Calculated properties

* Ni1 Pd1 Si1 in P4/nmm, tetragonal: MS-PBEl enthalpy of formation -0.7 eV per atom
* O8 Ta2 V1 W1 in P3m1, trigonal: r2SCAN+rVV10 enthalpy of formation -2.3 eV per atom
* CoCu6 in Fmmm: r2SCAN meta-GGA enthalpy of formation 0.1 eV per atom
* Li1 S3 Ta1 in R3c, rhombohedral: r2SCAN meta-GGA enthalpy of formation -1.2 eV per atom
* Mn1 Pt2 Zr1 in Pmmm, orthorhombic: DFT-LDA (remark: not the ground state; doubtful: it includes the strain energy of another functional's geometry) enthalpy of formation -0.7 eV per atom
* Al4 B1 In1 P6 in Cm, monoclinic: DFT (PBEsol) enthalpy of formation -0.3 eV per atom
* SrPtZn4 in P-6m2: SevenNet-l3i5 (machine-learned potential) enthalpy of formation -0.5 eV per atom
* PdCu5 in P-62m: WC (remark: doubtful: it includes the strain energy of another functional's geometry) enthalpy of formation 0.0 eV per atom
* ordered Cd0.375Hg0.625S0.875Se0.125 in P3m1, trigonal: r2SCAN meta-GGA (remark: doubtful) enthalpy of formation -0.4 eV per atom
* Cd1 Cu2 Sn1 Te4 in P1, triclinic: DFT (PBEsol) (remark: doubtful: it relaxed to a cell whose proportions differ from the given one's by over 8%) enthalpy of formation -0.1 eV per atom
* CCl3F3Sn in C2/m: BEEF-vdW (remark: doubtful: it includes the strain energy of another functional's geometry) enthalpy of formation -1.3 eV per atom
* ordered Hf0.5Ti0.5NiCuIn in I-4, tetragonal: r2SCAN meta-GGA enthalpy of formation -0.2 eV per atom